Within DD-PBE0, Ga2O3 [P63/mmc] is found to have a calculated widest DOS gap near the Fermi level EF of 4.401 eV and a calculated E_LUMO − E_HOMO of 4.401 eV. When Ga2O3 (β) is measured, the band gap is 4.6 eV (bulk sample, REELS). Within HSE, an Au3V(101) slab [P4/nmm] (film thickness 9.1 Å) is found to have an electron work function of 4.68 eV. Within r²SCAN, CuCo2Ru3 [Amm2] is found to have an average DOS within approximately ±0.2 eV of the Fermi level of 0.858 states/eV per atom, a spin polarisation near the Fermi level of 8.56 % and a highest spin moment of any atom of 1.799 μB. MoW2SeS3Te2 [Cm] was studied in PET-OMAD-S+D3(BJ) (machine-learned potential), where its cell volume per atom equals 18.9 Å3/atom.